DFT results

With r²SCAN+rVV10, we obtain for Co4 Cu1 Pd2 Te12 [No. 12] a formation enthalpy of -0.22 eV atom⁻¹.
Calculations on Al4 Rh2 V1 [No. 139] with DFT (r2SCAN) yield a formation enthalpy of -0.73 eV atom⁻¹.